{"formula": "CdZnSe2", "sg": "R3m", "case": "neutral Zn vacancy, 28-atom cell, from the pure elements", "xc": "r²SCAN", "formation enthalpy [eV]": 3.69}